Simulation summary

Al2S3 (space group C2/m, monoclinic), -3% (001) biaxial strain, out-of-plane dimension fixed by MACE-MPA-0+D3(BJ) (machine-learned potential) -> frequency of the lowest Γ-point optical mode (negative values denote imaginary frequencies) 50.57 cm⁻¹
BaSrCa2P2O (space group I4mm), +1% uniaxial strain along [001] by DFT (PBEsol) -> frequency of the lowest Γ-point optical mode (negative values denote imaginary frequencies) 80.19 cm⁻¹
Cu2MgCa3 (space group P4/mmm, tetragonal) by DFT (r2SCAN) -> frequency of the lowest Γ-point optical mode (negative values denote imaginary frequencies) 70.72 cm⁻¹
InAuCo2 (space group P4/mmm, tetragonal) by MACE-MPA-0 (machine-learned potential) -> frequency of the lowest Γ-point optical mode (negative values denote imaginary frequencies) 40.66 cm⁻¹
YCuTe2 (space group R3m, rhombohedral), using the CuInTe2 cell parameters by MACE-MPA-0 (machine-learned potential) -> frequency of the lowest Γ-point optical mode (negative values denote imaginary frequencies) 21.02 cm⁻¹
HfV2O4 (space group I41/amd) by DFT (r2SCAN) -> frequency of the lowest Γ-point optical mode (negative values denote imaginary frequencies) 39.42 cm⁻¹
ZrGe2O6 (space group P-31m, trigonal) by DFT (r2SCAN) -> frequency of the lowest Γ-point optical mode (negative values denote imaginary frequencies) 181.8 cm⁻¹, average lattice thermal conductivity at 300 K 18.11 W/(m·K), basal-plane (⊥ c) lattice thermal conductivity at T = 300 K 18.84 W/(m·K), lattice thermal conductivity κL along c at 300 K 16.67 W/(m·K), directionally averaged lattice thermal conductivity at 300 K without isotope scattering 18.58 W/(m·K)
GaCuPd4P (space group P4/mmm, tetragonal) by hybrid DFT (HSE06) -> frequency of the lowest Γ-point optical mode (negative values denote imaginary frequencies) 79.89 cm⁻¹